Computed values

[PBEsol ΔSCF on r2SCAN+rVV10 geometries] OH-terminated anatase TiO2(001) (4.7 terminal OH nm⁻²), Ti atom (in Br2HOTi; bonded to O and 2 Br, and to 2 O of the surface) of the adsorbed product of the step O-TiBr3* + H2O → O-TiBr2(OH)* + HBr (earlier: TiBr4 binds at O-H and loses Br as HBr), adsorption density 0.78 nm⁻² (remark: its lab check passed, but had no case like this; the real surface's full reconstruction is left out; the product may have lower forms; less sure for a transition metal in a compound): Ti 2p3/2 chemical shift referenced to the substrate's own Ti 2p3/2 line = -0.56 eV